DFT results

| Formula | Space group | Theory | Theoretical band gap [eV] | lab value |
|---|---|---|---|---|
| SrSnS3 | R-3c | DFT (PBEsol) | 0.47 | - |
| InP | Cmc21 | HSE06 hybrid DFT | 1.44 | InP (phase not stated): band gap = 1.35 eV (direct, unstrained) |